We ran r²SCAN+rVV10 on AgS4Te2 (#12) and found that its interband onset is 0.37 eV, its sunlight absorbed by an opaque piece is 57 %, its daylight through a 10 nm film is 28 %, its width of hyperbolic range is 0.00 eV and its mean interband ε2 from 800 to 2500 nm is 5.2.

When MnNi6Cu5 (P2/m) is calculated with r2SCAN, the formation energy is 0.02 eV per atom.